Be2AgGaSe4 (space group I-42m)
functional: DFT (PBEsol)
remark: without LO-TO splitting
highest optical phonon frequency at Γ: 485 cm^-1

SrZnWO5 (space group C2/c, #15)
functional: DFT (PBEsol)
remark: without LO-TO splitting
highest optical phonon frequency at Γ: 911 cm^-1

wurtz-stannite Ag2CdSiS4, biaxially strained by +0.8% in the (010) plane
functional: hybrid DFT (HSE06)
remark: without LO-TO splitting
highest optical phonon frequency at Γ: 525 cm^-1

Ti2N (space group P-3m1)
functional: DFT (r2SCAN)
remark: without LO-TO splitting
highest optical phonon frequency at Γ: 572 cm^-1

WMoS3Se (space group P3m1, #156), +3.6% [0001] uniaxial strain
functional: PET-MAD-S 1.6+D3(BJ) (machine-learned potential)
remark: without LO-TO splitting
highest optical phonon frequency at Γ: 433 cm^-1

CsAu2F3 (space group Immm), on the lattice of CsAg2F3
functional: PET-MAD-S 1.6 (machine-learned potential)
remark: without LO-TO splitting
highest optical phonon frequency at Γ: 272 cm^-1

BaAuO4 (space group P-1, #2)
functional: hybrid DFT (HSE06)
remark: without LO-TO splitting
highest optical phonon frequency at Γ: 1261 cm^-1

NaIn2GaI4 (space group P2/m, #10), -1.5% [001] uniaxial strain
functional: DFT (PBEsol)
remark: without LO-TO splitting
highest optical phonon frequency at Γ: 130 cm^-1

CrCdInF6 (space group P312, #149)
functional: DFT (r2SCAN)
remark: without LO-TO splitting
highest optical phonon frequency at Γ: 503 cm^-1

RbMgSbCl6 (space group P312)
functional: PET-OMat-S (machine-learned potential)
remark: without LO-TO splitting
highest optical phonon frequency at Γ: 281 cm^-1

Ag2Sb2O7 (space group C2/m, #12)
functional: MACE-MPA-0 (machine-learned potential)
remark: doubtful: it relaxed to a cell whose proportions differ from the given one's by over 8%; without LO-TO splitting
highest optical phonon frequency at Γ: 754 cm^-1

NiCu2In4 (space group R-3m)
functional: DFT (PBEsol)
remark: without LO-TO splitting
highest optical phonon frequency at Γ: 244 cm^-1

Ga4C3 (space group R-3m, #166), +1.6% (0001) biaxial strain, out-of-plane dimension fixed
functional: hybrid DFT (HSE06)
remark: without LO-TO splitting
highest optical phonon frequency at Γ: 693 cm^-1

MgZn2S3 (space group P3m1), on the lattice of MgCd2S3
functional: DFT (PBEsol)
remark: without LO-TO splitting
highest optical phonon frequency at Γ: 323 cm^-1

MgCN2 (space group R-3m, #166), +1% [0001] uniaxial strain
functional: DFT (r2SCAN)
remark: without LO-TO splitting
highest optical phonon frequency at Γ: 2167 cm^-1

Ag2HgSnSe4 (space group I-42m)
functional: DFT (PBEsol)
remark: without LO-TO splitting
highest optical phonon frequency at Γ: 220 cm^-1